{"compound": "Al8P7As", "space_group": "Amm2", "system": "Hg substituting for Al (site 6 of 6), 1 in 16", "method": "LDA", "remark": "doubtful", "net spin moment of the cell [μB]": 0.000, "largest spin moment on one atom [μB]": 0.000}
{"compound": "Zr2Ta2WC5", "space_group": "C2/m", "method": "HSE06", "density of states within about 0.4 eV of the Fermi level [states/eV per atom]": 0.265}
{"compound": "spinel SnGe2N4", "system": "neutral vacant N site (Va_N), 28-atom cell, from the pure elements", "method": "PBEsol", "formation energy [eV]": 1.79}
{"compound": "La-Pd-Ag compound La4Pd2Ag5", "space_group": "P-1, No. 2", "system": "neutral vacant Ag site (Va_Ag) (site 3 of 3), 33-atom cell, from the pure elements", "method": "r2SCAN", "formation energy [eV]": 0.47}
{"compound": "zirconium nitride (Zr4N5)", "space_group": "C2/m, No. 12", "system": "neutral vacant Zr site (Va_Zr) (site 1 of 2), 27-atom cell", "method": "PBEsol", "density of states within about 0.4 eV of the Fermi level [states/eV per atom]": 0.365}
{"compound": "Mg-Ta-Pd compound Mg3TaPd4", "space_group": "P4/mmm, No. 123", "system": "(110) surface plane, 6.2 Å film", "method": "HSE12s", "work function [eV]": 4.04}
{"compound": "InAl3As2Sb2", "space_group": "R3m", "system": "(11-20) surface, 8.5 Å film", "method": "r2SCAN+D3(BJ)-ATM", "surface energy [J/m2]": 0.72}
{"compound": "CdIn2GeO6", "space_group": "R3", "system": "neutral Ne interstitial, 40-atom cell", "method": "HSE06", "calculated widest gap near the Fermi level [eV]": 2.667, "calculated gap between filled and empty levels [eV]": 2.667}
{"compound": "Pt3CuAl2", "space_group": "P4/mmm", "system": "(110) surface, 6.0 Å film", "method": "r2SCAN", "surface energy [J/m2]": 1.72}
{"compound": "Ni-Cu compound Ni13Cu3", "space_group": "Amm2, No. 38", "system": "Li at the Ni position (Li_Ni) (site 2 of 7), 1 in 26", "method": "PET-OMat-S (machine-learned potential)", "substitution energy [eV]": -0.04}
{"compound": "Ag2In4BiSbTe4", "space_group": "C222, No. 21", "method": "r2SCAN", "bulk modulus [GPa]": 41}
{"compound": "copper tin telluride (Cu2SnTe3)", "space_group": "Cm, No. 8", "system": "Ti at the Sn position (Ti_Sn), 1 in 5", "method": "PBEsol", "density of states within about 0.4 eV of the Fermi level [states/eV per atom]": 0.281, "spin polarisation near the Fermi level [%]": 2.55, "net spin moment of the cell [μB]": 0.234, "largest spin moment on one atom [μB]": 0.163}